Simulation summary

fluorine transfer from adsorbed SiF2I2 to the Si-terminated HfSi(210) surface (b < c < a setting) to form adsorbed SiFI2
functional: rev-vdW-DF2
remark: it probably has a faster way to split
breaking Si-F bond distance at the TS: 2.74 Å
TS imaginary mode frequency with a frozen slab (absolute value): 100 1/cm
transition-state net Bader charge of the adsorbate: -1.26 e
zero-point energy contribution to the forward activation barrier: -0.04 eV